First-principles data

Formula  Symmetry  Case  Method  Theoretical bandgap [eV]
In6AlN5Sb2  R3m, rhombohedral  -  HSE06  0.0
SnPtS4  P-4m2, tetragonal  ε_[001] = +2%, uniaxial  r2SCANh  2.2
In2BAl2P5  I-4m2  -  evGW@r2SCAN  1.6
MnRhAgSn  F-43m, cubic  -  r2SCAN+SOC  0.0